Computed values

Task: estimate the rVV10 result for TiP-type HfAs (space group P63/mmc).
Answer: volume 20.6 Å³ per atom

Q: What does vdW-DF3-opt1 give for VNiSi (space group Pnma)?
A: The density of states within about 0.4 eV of the Fermi level is 0.785 states/eV per atom.

Q: What does MS0 give for CaPdSi (space group P21/c)?
A: The density of states within about 0.4 eV of the Fermi level is 0.358 states/eV per atom.

Task: estimate the SevenNet-l3i5 (machine-learned potential) result for PdTl2F5 (space group P4/mmm).
Answer: lowest optical phonon at the zone centre (negative if imaginary) -47.14 cm⁻¹

Q: What does WC give for CdRuNi2C (space group P4/mmm)?
A: The density of states within about 0.2 eV of the Fermi level is 0.431 states/eV per atom.

Task: estimate the MACE-MPA-0 (machine-learned potential) result for hexagonal EuCl3 (remark: doubtful: it relaxed to a cell whose proportions differ from the given one's by over 8%).
Answer: volume 28.7 Å³ per atom

Q: What does DFT (PBEsol) give for AgAuO2 (space group Cmcm)?
A: The volume is 14.6 Å³ per atom.

Q: What does RPA@r²SCAN give for rutile WO2 (space group P42/mnm)?
A: The formation energy is -1.90 eV per atom.
As measured, WO2 (P21/c) has a formation enthalpy of -589.5 kJ/mol (298.15 K).